formula & system & theory & remark & ¹⁷O C_Q [MHz] \\
\hline
amorphous 2:3:1 indium-gallium-zinc oxide & O atom (bonded to 1 In, 1 Ga and 1 Zn; to 1 In and 2 Ga without the defect; 1.98 Å from the defect) at an O vacancy (charge +2; the missing O was bonded to 1 In, 2 Ga and 1 Zn; nearest metals Zn at 2.2 Å, Ga at 2.3 Å, Ga at 2.3 Å, In at 2.5 Å and Ga at 3.3 Å) & LAK on r²SCAN geometries & such values missed their lab check; a learned potential made the glass; includes a lasting rearrangement of the glass & 4.80 \\
amorphous 1:3:6 indium-gallium-zinc oxide & O atom (bonded to 2 Ga and 1 Zn; 3.32 Å from the defect) at an O vacancy (charge +2; the missing O was bonded to 2 Ga and 2 Zn; nearest metals Zn at 2.1 Å, Ga at 2.5 Å, Zn at 2.5 Å, Ga at 3.3 Å and Ga at 3.3 Å) & HSE06 on r²SCAN geometries & such values missed their lab check; a learned potential made the glass; includes a lasting rearrangement of the glass & 4.82 \\
amorphous In-Ga-Zn oxide (In:Ga:Zn = 2:1:1) & O atom (bonded to 3 In and 1 Ga; 2.70 Å from the defect) at an O vacancy (charge +2; the missing O was bonded to 1 In and 2 Ga; nearest metals Ga at 1.7 Å, Ga at 2.2 Å, In at 2.3 Å, Zn at 3.1 Å and In at 3.3 Å) & LAK on r²SCAN geometries & such values missed their lab check; a learned potential made the glass; includes a lasting rearrangement of the glass & 3.78 \\
amorphous oxide of In and Ga in the atomic ratio 2:1 & O atom (bonded to 4 In; 2.91 Å from the defect) at interstitial H (charge -1; as H on metal; nearest metals In at 1.8 Å, In at 2.3 Å, Ga at 2.5 Å, In at 3.2 Å and Ga at 3.5 Å) & HSE06 on r²SCAN geometries & such values missed their lab check; a learned potential made the glass; usually not the lowest form at this charge & -1.37 \\